First-principles data

bromellite (beryllium monoxide), Pd_Be by HSE (remark: this charge state isn't settled) => nearest-neighbor Pd-O distance (charge state -1) 2.04 angstrom, magnitude of the Pd displacement from its lattice site for defect charge -1 0.06 angstrom, nearest-neighbor Pd-O distance (charge state -2) 2.07 angstrom, magnitude of the Pd displacement from its lattice site for defect charge -2 0.17 angstrom, nearest-neighbor Pd-Be distance (charge state -4) 2.16 angstrom, magnitude of the Pd displacement from its lattice site for defect charge -4 0.06 angstrom